Simulation summary

Formula, Space group, System, Theory, Remark, Density of states within about 0.4 eV of the Fermi energy [states/eV per atom], Spin polarisation in the vicinity of the Fermi level [%], Total spin magnetic moment of the cell [μB], Maximum atom-resolved spin moment [μB]
HfMn8Al3, P3m1, "neutral Al vacancy (next to 4 Al and 12 Mn), 36-atom cell", r²SCAN, doubtful, 0.768, -29.72, 25, 3.288